Simulation summary

| crystal | symmetry | method | remark | result |
|---|---|---|---|---|
| SbTeO | I4/mmm | DFT-r2SCAN | doubtful: two programs disagree under PBEsol | lowest optical phonon at the zone centre (negative if imaginary) -145.8 cm⁻¹ |
| Ga2AlB2Sb5 | Cm | DFT-r2SCAN | - | volume 24.3 Å³/atom |
| Al$_{2}$Cu$_{2}$NiRhTa$_{2}$ | P$\bar{4}$m2 | HSE12s | - | volume 13.9 Å³/atom |
| ordered ScSb$_{0.2}$P$_{0.8}$ | Immm | DFT-r2SCAN | without LO-TO splitting | highest zone-center phonon frequency 340 cm-1 |